crystal; space group; method; result
double perovskite Sr2AlSbO6; -; r2SCAN, harmonic; "highest phonon at Γ without the LO shift by r2SCAN 823 cm⁻¹; most imaginary phonon (negative, or 0 if there is none) by r2SCAN -51 cm⁻¹; lowest optical phonon at Γ (negative if imaginary) by r2SCAN -51 cm⁻¹; top of the phonon spectrum by r2SCAN 823 cm⁻¹; lowest phonon among the waves that double the cell (negative if imaginary) by r2SCAN 67 cm⁻¹; frequency of the octahedra's tilt by r2SCAN (negative if imaginary) -51 cm⁻¹"
Au3Cd5 intermetallic; I4/mcm; r2SCAN, harmonic; "highest phonon at Γ without the LO shift by r2SCAN 216 cm⁻¹; most imaginary phonon (negative, or 0 if there is none) by r2SCAN -7 cm⁻¹; lowest optical phonon at Γ (negative if imaginary) by r2SCAN 25 cm⁻¹; top of the phonon spectrum by r2SCAN 216 cm⁻¹; lowest phonon among the waves that double the cell (negative if imaginary) by r2SCAN -7 cm⁻¹"
cryolite-type sodium hexafluoroindate; -; r2SCAN, harmonic; "highest phonon at Γ without the LO shift by r2SCAN 499 cm⁻¹; most imaginary phonon (negative, or 0 if there is none) by r2SCAN -42 cm⁻¹; lowest optical phonon at Γ (negative if imaginary) by r2SCAN -15 cm⁻¹; top of the phonon spectrum by r2SCAN 530 cm⁻¹; lowest phonon among the waves that double the cell (negative if imaginary) by r2SCAN -42 cm⁻¹"
dolerophanite (copper oxysulfate); -; harmonic phonons (r2SCAN, with PBEsol+U's Born charges); "highest phonon at Γ without the LO shift by r2SCAN 1184 cm⁻¹; lowest optical phonon at Γ (negative if imaginary) by r2SCAN 82 cm⁻¹; top of the phonon spectrum by r2SCAN 1257 cm⁻¹; lowest phonon among the waves that double the cell (negative if imaginary) by r2SCAN -8 cm⁻¹"
indium vanadium oxide In2V2O7; C2/m; harmonic phonons (r2SCAN, with PBEsol+U's Born charges); "highest phonon at Γ without the LO shift by r2SCAN 789 cm⁻¹; lowest phonon among the waves that double the cell (negative if imaginary) by r2SCAN 58 cm⁻¹; most imaginary phonon (negative, or 0 if there is none) by r2SCAN 0 cm⁻¹; top of the phonon spectrum by r2SCAN 866 cm⁻¹; mean phonon frequency by r2SCAN 365 cm⁻¹; ratio of the lowest phonon gap's upper edge to its lower (1 if there is no gap) by r2SCAN 1"
Ni6Ge2B; P-62m; r2SCAN, harmonic; "highest phonon at Γ without the LO shift by r2SCAN 559 cm⁻¹; most imaginary phonon (negative, or 0 if there is none) by r2SCAN -23 cm⁻¹; lowest optical phonon at Γ (negative if imaginary) by r2SCAN 128 cm⁻¹; top of the phonon spectrum by r2SCAN 628 cm⁻¹; lowest phonon among the waves that double the cell (negative if imaginary) by r2SCAN -23 cm⁻¹"